zinc-blende GaAs (F-43m), Ga on As's site next to O on As's site, charge 0, spin 1/2, about C1 symmetry, nucleus: As with 4 Ga at 2.44 to 2.60 Å, 3.8 Å from the atom with the most spin by HSE06 => ⁷⁵As NQCC -16.1 MHz, asymmetry parameter η 0.34, net spin within the atom's Voronoi cell 0.026 electrons, s-projected spin magnetization within the atom's PAW sphere 0.002 electrons, net p-electron spin within the atom's projector augmented-wave sphere 0.012 electrons